First-principles data

CFeMn2Zn [#123], uniaxial [001] strain of -0.8% by MACE-MPA-0 (machine-learned potential) => energy relative to the unstrained cell 0.699 meV/atom, uniaxial stress, positive in tension -2.444 GPa
cubic Rb2S, -3% biaxial strain parallel to (001) by r2SCAN => energy relative to the unstrained cell 7.539 meV/atom, mean in-plane stress, positive in tension -1.032 GPa
ordered Mg0.25Zn0.75O [#8], +4.5% biaxial strain parallel to (001), zero out-of-plane strain by CHGNet 0.3.0+D3(BJ) (machine-learned potential) => energy relative to the unstrained cell 37.23 meV/atom, mean in-plane stress, positive in tension 10.42 GPa
O6RuSr2Ti [#123], +0.8% biaxial strain parallel to (001) by PET-OMat-S (machine-learned potential) => energy relative to the unstrained cell 1.559 meV/atom, mean in-plane stress, positive in tension 2.486 GPa
Na3As-type Rb3As [P63/mmc], +1% biaxial strain in the (0001) plane by PBE => energy relative to the unstrained cell 0.700 meV/atom, mean in-plane stress, positive in tension 0.244 GPa
CoPtNi2Al4 [I4/mmm], -0.5% biaxial strain in the (001) plane by EAM (force field) => energy relative to the unstrained cell 0.021 meV/atom, mean in-plane stress, positive in tension -0.052 GPa
SSeW, freestanding sheet, -1.6% in-plane biaxial strain by Stillinger-Weber (force field) => energy relative to the unstrained cell 7.431 meV/atom, mean in-plane stress, positive in tension -2.590 N/m
ordered Hf0.25Ti0.75O2 [#65], +1.5% biaxial strain parallel to (010) by CHGNet 0.3.0 (machine-learned potential) => energy relative to the unstrained cell 8.130 meV/atom, mean in-plane stress, positive in tension 7.514 GPa
AgAlTa6 [#200], +1.5% biaxial strain parallel to (001) by PET-OMat-S (machine-learned potential) => energy relative to the unstrained cell 8.572 meV/atom, mean in-plane stress, positive in tension 4.978 GPa
ordered Sc0.625Al0.375N [#166], uniaxial [1-100] strain of -1.5% by PBEsol => energy relative to the unstrained cell 2.994 meV/atom, uniaxial stress, positive in tension -6.218 GPa
Heusler Fe2SnTi, -0.5% biaxial strain parallel to (001) by PBEsol => energy relative to the unstrained cell 0.949 meV/atom, mean in-plane stress, positive in tension -2.013 GPa
O5STi [#62], +1.5% [100]/[001] shear strain by PET-OMAD-S+D3(BJ) (machine-learned potential) => energy relative to the unstrained cell -0.212 meV/atom, shear stress -0.127 GPa
ordered In0.75Ga0.25Se0.75S0.25 [#156], -2.4% biaxial strain parallel to (0001) by PET-OMat-S+D3(BJ) (machine-learned potential) => energy relative to the unstrained cell 9.189 meV/atom, mean in-plane stress, positive in tension -2.351 GPa
ordered SnS0.4Se0.6 [#166], uniaxially strained by -3% along [100], zero transverse strain by PBE => energy relative to the unstrained cell 6.941 meV/atom, uniaxial stress, positive in tension -2.849 GPa
FeHSe2 [#58], +1.6% biaxial strain parallel to (001) by PET-OMat-S (machine-learned potential) => energy relative to the unstrained cell 4.729 meV/atom, mean in-plane stress, positive in tension 3.170 GPa
stannite-type Cu2FeSe4Sn, uniaxial [110] strain of -1.5% by MACE-MPA-0 (machine-learned potential) => energy relative to the unstrained cell 0.866 meV/atom, uniaxial stress, positive in tension -0.786 GPa
NaMgSb [P4/nmm], -3.6% biaxial strain in the (001) plane by SevenNet-l3i5 (machine-learned potential) => energy relative to the unstrained cell 11.98 meV/atom, mean in-plane stress, positive in tension -2.026 GPa
ordered Hg0.5Zn0.5S [#160], +3% biaxial strain parallel to (0001), zero out-of-plane strain by PBE => energy relative to the unstrained cell 14.99 meV/atom, mean in-plane stress, positive in tension 3.342 GPa
ordered In0.5Ga0.5As0.5Sb0.5 [#160], uniaxial [0001] strain of -1% by PET-OMat-S (machine-learned potential) => energy relative to the unstrained cell 0.701 meV/atom, uniaxial stress, positive in tension -0.748 GPa
ordered Cd0.375Hg0.375Zn0.25Se [#35], +0.8% biaxial strain parallel to (001) by PBEsol => energy relative to the unstrained cell 0.447 meV/atom, mean in-plane stress, positive in tension 0.336 GPa
AlGa2N3 [#156], +2% biaxial strain parallel to (0001) by PET-MAD-S 1.6 (machine-learned potential) => energy relative to the unstrained cell 12.53 meV/atom, mean in-plane stress, positive in tension 8.785 GPa
ordered PtS0.5Se1.5, freestanding sheet, +4.8% in-plane biaxial strain by PBEsol => energy relative to the unstrained cell 51.42 meV/atom, mean in-plane stress, positive in tension 4.149 N/m
NbW2MoSe8 [P3m1], -3.6% biaxial strain in the (0001) plane, other dimensions held by PBE+D3(BJ) => energy relative to the unstrained cell 39.95 meV/atom, mean in-plane stress, positive in tension -9.258 GPa
tetragonal HfO2, uniaxial [001] strain of -0.5% by PET-OMat-S (machine-learned potential) => energy relative to the unstrained cell 0.215 meV/atom, uniaxial stress, positive in tension -1.282 GPa
Bi2GaO6Sc [#148], -3% biaxial strain parallel to (0001), zero out-of-plane strain by PBEsol => energy relative to the unstrained cell 27.29 meV/atom, mean in-plane stress, positive in tension -12.10 GPa
MoNbW2 [#35], -2% biaxial strain parallel to (010) by PET-MAD-S 1.6 (machine-learned potential) => energy relative to the unstrained cell 14.35 meV/atom, mean in-plane stress, positive in tension -7.142 GPa
HfNbO4 [#59], +0.5% biaxial strain parallel to (001) by PBE => energy relative to the unstrained cell 0.976 meV/atom, mean in-plane stress, positive in tension 2.703 GPa
W4S7Se [P3m1], +2.4% uniaxial strain along [1-100], other dimensions held by PET-OMat-S+D3(BJ) (machine-learned potential) => energy relative to the unstrained cell 7.024 meV/atom, uniaxial stress, positive in tension 5.136 GPa
Al3AsGa3P5 [#25], uniaxial [100] strain of +0.5% by GFN1-xTB (tight binding) => energy relative to the unstrained cell 0.144 meV/atom, uniaxial stress, positive in tension 0.443 GPa
MgZnO2 [P3m1], +2% biaxial strain in the (0001) plane, other dimensions held by PET-OMat-S (machine-learned potential) => energy relative to the unstrained cell 8.450 meV/atom, mean in-plane stress, positive in tension 5.289 GPa
ordered Ba0.5Sr0.5ZrO3 [#38], uniaxially strained by +1.5% along [010], zero transverse strain by MACE-MPA-0 (machine-learned potential) => energy relative to the unstrained cell 2.656 meV/atom, uniaxial stress, positive in tension 3.683 GPa
Ti6AlSiC4 [P-6m2], +1% uniaxial strain along [1-100] by PET-OMat-S (machine-learned potential) => energy relative to the unstrained cell 1.074 meV/atom, uniaxial stress, positive in tension 2.802 GPa